compound	space group	theory	result	experiment
TbB3O6	Pbcn, no. 60	r2SCAN	effective mass of electrons 1.10 m₀	-
Sc3LaNa4Se8	R-3m, no. 166	r2SCAN	hole effective mass in the ab plane 0.54 m₀; hole effective mass along [001] 5.1 m₀	-
VMgLiF6	P42nm, no. 102	r²SCAN+U	E_f -3.43 eV/atom	-
(C8H14N2)Cl2	P-1, no. 2	r²SCAN+rVV10	pressure derivative of the band gap -149 meV/GPa; theoretical dE_g/d ln V 1.92 eV; theoretical change in the smallest direct energy gap per unit volumetric strain 2.14 eV; K 12.9 GPa	-
La4PN2Te2	C2/m, no. 12	r²SCAN+rVV10	n(La 5d) per atom summed over filled states 1.8; occupied La 5d band centre relative to the VBM -2.32 eV; n(La 4f) per atom summed over filled states 0.2; occupied La 4f band centre relative to the VBM -1.08 eV; n(P 3p) per atom summed over filled states 3.7; occupied P 3p band centre relative to the VBM -1.37 eV	-
KYS2O8	P-3, no. 147	r²SCAN shifted to the HSE06 gap	refractive index n (λ → ∞) 1.56; high-frequency dielectric constant 2.43; refractive index n (λ = 589 nm) 1.57; optical anisotropy Δn in the long-wavelength limit 0.023; birefringence (λ = 589 nm) 0.023; Abbe no. 72	-
VK2Cl4F	P4/mmm, no. 123	r²SCAN+U+rVV10 shifted to the HSE06 gap	refractive index n (λ → ∞) 1.65; high-frequency dielectric constant 2.72; refractive index n (λ = 589 nm) 1.67; optical anisotropy Δn in the long-wavelength limit 0.099; birefringence (λ = 589 nm) 0.111; Abbe no. 35	-
Zn2NiCe	Cmcm, no. 63	r2SCAN	shortest Ce–Ni distance 2.45 angstrom; shortest Ni–Zn distance 2.55 angstrom	-
NiCl2·4H2O	P21/c, no. 14	r²SCAN+U+rVV10	energy above the ground-state hull 0.0 meV/atom; calculated density 2.34 g/cm³	density 2.217 g/cm³ (monoclinic, 295 K, flotation)
HoFe2Si2	I4/mmm	r2SCAN	μ_net without 4f moments 5 μB per formula unit; magnetic polarization J with 4f moments omitted 0.76 T; P(EF) in % without 4f magnetic moments 10	-
ZnO	P42/mnm, no. 136	r2SCAN	E_f -1.60 eV/atom	ZnO (P63mc): formation enthalpy -348 kJ/mol (298 K)
Pt2Pd3Ca	P6/mmm, no. 191	r2SCAN	unscreened plasma energy of the conduction electrons 5.17 eV; lowest of the three principal unscreened plasma energies 4.29 eV; position of the lowest plasmon resonance 7.59 eV; plasmonic quality factor −ε1/ε2 at 633 nm 0.50; solar-weighted absorptance of an optically thick sample 32 %; luminous transmittance of a 10 nm thick film 24 %	-
Rb2PuZrSe4	P2/m	r²SCAN+rVV10	average Bader charge of Rb 0.78 e; average Bader charge of Pu 1.63 e; average Bader charge of Zr 1.92 e; average Bader charge of Se -1.27 e	-
Ga2NaBr3	I4/mmm, no. 139	r²SCAN+rVV10	energy above the ground-state hull 147 meV/atom; crystal binding energy relative to isolated atoms 2.84 eV/atom; calculated density 3.89 g/cm³	-
GaZnCe	P63/mmc, no. 194	r2SCAN	magnitude of the Ga quadrupole coupling constant 10.6 MHz; highest Ga NQR frequency 5.32 MHz	-
Co6TiSi6	P6/mmm, no. 191	r2SCAN	n(Ti 3d) per atom summed over filled states 3.0; occupied Ti 3d band centre relative to EF -2.43 eV; n(Co 3d) per atom summed over filled states 8.0; occupied Co 3d band centre relative to EF -2.21 eV; n(Si 3p) per atom summed over filled states 2.9; occupied Si 3p band centre relative to EF -4.66 eV	-